Formula & Space group & Method & Im ε_inter at ħω = 3 eV & Im ε_inter at ħω = 5 eV \\
\hline
Y2Ni3Ge4 & Cmce & r2SCAN meta-GGA & 13 & 9.9 \\